Computed values

DFT-PBE gives CaSrTi2O6 [P4mm] (+3% biaxial strain in the (001) plane) a length of lattice vector a of 4.009 Å, a c of 7.764 Å, a crystal density of 4.250 g cm⁻³, a mean nearest-neighbour distance of 2.078 Å, a minimum first-shell distance around Sr of 2.712 Å and a largest Sr–ligand distance in the first coordination shell of 2.931 Å.
DFT-PBEsol predicts that Cd$_{3}$Y [Fm$\bar{3}$m] has a lowest zone-center optical phonon frequency (negative if imaginary) of 98.53 1/cm.